Computed values

- Cu₂CdGeTeS₃ in Cm: r2SCAN (remark: signs depend on the cell's orientation) piezo constant e11 0.01 C m⁻², piezo constant e12 -0.02 C m⁻², piezo constant e13 -0.07 C m⁻², piezo constant e15 0.20 C m⁻², piezo constant e24 -0.13 C m⁻², piezo constant e26 -0.03 C m⁻²
- BiF₄ in I4/mmm: r²SCAN+rVV10 NN Bi–F separation 2.13 angstrom
- MnGa₄O₈ in C2/m: r²SCAN+U NN Ga–O separation 1.82 angstrom, NN Mn–O separation 1.86 angstrom
- La₈O₈Te₃Se in P4/mmm, at 600 kelvin: r2SCAN intragranular κ_lat along the a axis (grain size 100 nm) 3.4 W/(m K), lattice thermal conductivity along the b axis within a single 100 nm grain 3.4 W/(m K), lattice thermal conductivity κL of an individual 100 nm crystallite along the c axis 0.92 W/(m K)